Simulation summary

We ran MS2 on GaNiCoTa (F-43m) (with the lattice vectors of TaCoNiAl) and found that its density of states within about 0.2 eV of the Fermi energy is 0.638 states/eV per atom, its avg. Fermi velocity v_F is 3.034 10⁵ m/s, its DOS spin polarization near E_F is -60.52 % and its largest on-site spin moment is 1.213 μB.